Calculated properties

At the ωB97M-V//ωB97X-D3(BJ) level, the gas-phase dissociation AlMe(SiH3)⁺ → AlMe⁺ + SiH3 (remark: not checked against measurements) shows a dissociation energy at 0 K of 2.99 eV.

At the ωB97M-V//ωB97X-D3(BJ) level, the gas-phase dissociation SnCl4(py)⁻ → SnCl4⁻ + pyridine (py: pyridine) (remark: not checked against measurements) shows a dissociation energy at 0 K of 0.28 eV.

At the ωB97M-V//ωB97X-D3(BJ) level, the gas-phase dissociation GeH2(OMe)2⁻ → GeH(OMe)2⁻ + H (remark: not checked against measurements; the ion is at best metastable) shows a dissociation energy at 0 K of 0.92 eV.

According to ωB97M-V//ωB97X-D3(BJ), the unimolecular decomposition PH(SiH3)⁻ → SiH3 + PH⁻ in vacuum (remark: not checked against measurements) has a dissociation energy at 0 K of 3.72 eV.

At the ωB97M-V//ωB97X-D3(BJ) level, the gas-phase dissociation SiMe(vinyl)⁻ → Si(vinyl)⁻ + CH3 (remark: not checked against measurements) shows a dissociation energy at 0 K of 2.87 eV.

At the ωB97M-V//ωB97X-D3(BJ) level, the gas-phase dissociation Zr(NHMe)(OMe)3⁻ → Zr(OMe)3 + NHMe⁻ (remark: not checked against measurements; the ion is at best metastable) shows a dissociation energy at 0 K of 3.00 eV.

According to ωB97M-V//ωB97X-D3(BJ), the gas-phase dissociation GaMe2F⁺ → GaMeF + CH3⁺ (remark: not checked against measurements) has a dissociation energy at 0 K of 3.36 eV.

According to ωB97M-V//ωB97X-D3(BJ), the gas-phase dissociation SiMe2(NEt2)⁻ → SiMe(NEt2) + CH3⁻ (remark: not checked against measurements) has a dissociation energy at 0 K of 2.84 eV.

At the ωB97M-V//ωB97X-D3(BJ) level, the gas-phase dissociation HfCl3(SMe)⁺ → HfCl2(SMe) + Cl⁺ (remark: not checked against measurements) shows a dissociation energy at 0 K of 9.08 eV.

At the ωB97M-V//ωB97X-D3(BJ) level, the gas-phase dissociation 2-C5F8⁻ → CF3CFCCCF3⁻ + F (parent molecule: octafluoro-2-pentyne) (remark: not checked against measurements) shows a dissociation energy at 0 K of 2.62 eV.

According to ωB97M-V//ωB97X-D3(BJ), the gas-phase dissociation C5F10O⁻ → (CF3)2CFCO⁻ (as loosely held pieces) + CF3 (parent molecule: perfluoro(3-methyl-2-butanone)) (remark: not checked against measurements) has a dissociation energy at 0 K of 2.40 eV.

According to ωB97M-V//ωB97X-D3(BJ), the gas-phase dissociation SiMe2(SiH3)⁻ → SiMe(SiH3) + CH3⁻ (remark: not checked against measurements) has a dissociation energy at 0 K of 4.12 eV.